Simulation summary

[r2SCAN+rVV10] monoclinic CsTaPS₆ in P2₁/c: average net Bader charge per Cs atom = 0.85 e, average net Bader charge per Ta atom = 2.13 e, average net Bader charge per P atom = 1.64 e, average net Bader charge per S atom = -0.77 e
[r2SCAN meta-GGA] tetragonal lanthanum iridium antimonide LaIr₂Sb₂ in P4/nmm: nearest-neighbour Ir–Sb distance = 2.59 angstrom, nearest-neighbour La–Ir distance = 3.45 angstrom
[r2SCAN meta-GGA] orthorhombic La-Pd-Pt-Sn compound La₂PdPtSn₄ in Amm2: ρλ figure of merit along the worst transport axis = 33.7 ×10⁻¹⁶ Ω m²
[r2SCAN meta-GGA] rhombohedral La-Ru compound La₃Ru₂ in R3̄c: absorptive part of the interband relative permittivity at 3 eV = 19, absorptive part of the interband relative permittivity at 5 eV = 7.1
[r2SCAN meta-GGA] tetragonal Nb-Pd-Al compound NbPd₂Al₃ in P4/mmm: intensity reflection coefficient at 450 nm = 44 %, intensity reflection coefficient at 550 nm = 56 %, intensity reflection coefficient at 633 nm = 59 %, intensity reflection coefficient at 650 nm = 59 %
[r2SCAN meta-GGA] triclinic Ag₉BS₆ in P1: C45 = -0.1 GPa, C46 = 0.5 GPa, C56 = -0.4 GPa
[r2SCAN shifted to the HSE06 gap] orthorhombic potassium beryllium arsenide KBeAs in Pnma: theoretical E_onset − Eg = 0.55 eV, photon energy at which the direct absorption coefficient reaches 10 μm⁻¹ = 2.99 eV, direct contribution to the absorption coefficient at 589 nm = 0.00 per μm, ideal PCE at 0.5 μm absorber thickness (direct transitions only) = 8.5 %
[r2SCAN meta-GGA] tetragonal Fe-Ir-Pt compound FeIr₂Pt in I4̄m2: shear modulus μ = 141 GPa, Young's modulus (Y) = 365 GPa, ν = 0.29, mass density = 18.8 g/cm^3, B = 289 GPa, universal anisotropic index = 0.45